Computed values

[r²SCAN] ScVGa4 [I-4m2, tetragonal]: G = 63 GPa, Young's modulus = 153 GPa